DFT results

According to scalar-relativistic r²SCAN, an isolated pair of neutral Zn and Au atoms (lowest electronic state found) has a highest occupied orbital energy (0.35 Å apart) of -3.73 eV, a highest occupied orbital energy (0.4 Å apart) of -3.73 eV, a highest occupied orbital energy (0.45 Å apart) of -3.77 eV, a highest occupied orbital energy (0.5 Å apart) of -3.29 eV, a highest occupied orbital energy (0.6 Å apart) of -3.16 eV and a highest occupied orbital energy (0.7 Å apart) of -3.63 eV.
At the scalar-relativistic r²SCAN level, an isolated pair of neutral Be and Pd atoms (lowest electronic state found) shows a highest occupied orbital energy (0.9 Å apart) of -3.87 eV, a highest occupied orbital energy (1 Å apart) of -4.59 eV, a highest occupied orbital energy (1.1 Å apart) of -5.15 eV, a highest occupied orbital energy (1.2 Å apart) of -5.47 eV, a highest occupied orbital energy (1.3 Å apart) of -5.60 eV and a highest occupied orbital energy (1.4 Å apart) of -5.61 eV.
According to scalar-relativistic r²SCAN, the N–I pair (neutral atoms, isolated) (most stable electronic state found) has a highest occupied orbital energy (0.5 Å apart) of -3.19 eV, a highest occupied orbital energy (0.6 Å apart) of -2.50 eV, a highest occupied orbital energy (0.7 Å apart) of -3.54 eV, a highest occupied orbital energy (0.8 Å apart) of -3.97 eV, a highest occupied orbital energy (0.9 Å apart) of -3.74 eV and a highest occupied orbital energy (1 Å apart) of -5.01 eV.
According to scalar-relativistic r²SCAN, the Co–Au pair (neutral atoms, isolated) (most stable electronic state found) has a highest occupied orbital energy (1.4 Å apart) of -3.90 eV, a highest occupied orbital energy (1.5 Å apart) of -4.06 eV, a highest occupied orbital energy (1.6 Å apart) of -3.88 eV, a highest occupied orbital energy (1.8 Å apart) of -3.84 eV, a highest occupied orbital energy (2 Å apart) of -3.99 eV and a highest occupied orbital energy (2.2 Å apart) of -4.14 eV.
At the scalar-relativistic r²SCAN level, the V–Rh pair (neutral atoms, isolated) (most stable electronic state found) shows a highest occupied orbital energy (1.2 Å apart) of -3.27 eV, a highest occupied orbital energy (1.3 Å apart) of -3.17 eV, a highest occupied orbital energy (1.4 Å apart) of -3.02 eV, a highest occupied orbital energy (1.5 Å apart) of -2.66 eV, a highest occupied orbital energy (1.6 Å apart) of -2.91 eV and a highest occupied orbital energy (1.8 Å apart) of -3.38 eV.
According to scalar-relativistic r²SCAN, the Se–Y pair (neutral atoms, isolated) (most stable electronic state found) has a highest occupied orbital energy (0.7 Å apart) of -3.72 eV, a highest occupied orbital energy (0.8 Å apart) of -3.21 eV, a highest occupied orbital energy (0.9 Å apart) of -2.68 eV, a highest occupied orbital energy (1 Å apart) of -3.30 eV, a highest occupied orbital energy (1.1 Å apart) of -3.42 eV and a highest occupied orbital energy (1.2 Å apart) of -3.17 eV.
According to scalar-relativistic r²SCAN, the Rb–In pair (neutral atoms, isolated) (most stable electronic state found) has a highest occupied orbital energy (0.3 Å apart) of -4.31 eV, a highest occupied orbital energy (0.35 Å apart) of -3.38 eV, a highest occupied orbital energy (0.4 Å apart) of -2.72 eV, a highest occupied orbital energy (0.45 Å apart) of -3.83 eV, a highest occupied orbital energy (0.5 Å apart) of -2.80 eV and a highest occupied orbital energy (0.6 Å apart) of -3.41 eV.
According to scalar-relativistic r²SCAN, the Ga–Lu pair (neutral atoms, isolated) (most stable electronic state found) has a highest occupied orbital energy (2.4 Å apart) of -4.32 eV.